Computed values

Rb2CuVO4 in C2/c / r²SCAN / atomic volume: 19.9 Å3/atom
LaMg2AsS5 in #4 / r²SCAN+rVV10 / magnetization M: 0.00 μB per atom
Co3In2P4 in #115 / r²SCAN+rVV10 (remark: the magnetic order is undecided) / maximum local magnetic moment: 0.90 μ_B / net magnetization: 0.10 T / magnitude of the spin polarization at the Fermi level: 26 % / energy by which FM order is favored over the best competing order: 1 meV per magnetic atom
NiFe2V4B7N7Br6Cl8 in #1 / r²SCAN+rVV10 / crystal density: 3.56 g/cm^3 / energy above the convex hull of competing phases: 32 meV atom⁻¹ / cohesive energy per atom: 5.08 eV/atom
1T-MoS2 / r²SCAN+DMFT at 600 K with a fixed double counting / relative DMFT spectral weight of the magnetic ions at the poorer gap edge (taken as 0 for no gap or a gap set by a wide band): 0.00 %
Cr2IrSe5 in #6 / r²SCAN+rVV10 (remark: the magnetic order is undecided) / maximum local magnetic moment: 2.92 μ_B / net magnetization: 0.00 T / magnitude of the spin polarization at the Fermi level: 0.00 % / energy by which FM order is favored over the best competing order: -3 meV per magnetic atom
Y2Si in #139 / r²SCAN / crystal density: 4.50 g/cm^3 / energy above the convex hull of competing phases: 83 meV atom⁻¹ / cohesive energy per atom: 4.92 eV/atom / N(E_F): 0.69 per eV per atom
Y2Co2Se5 in #115 / r²SCAN+rVV10 / calculated energy gap: 0.27 eV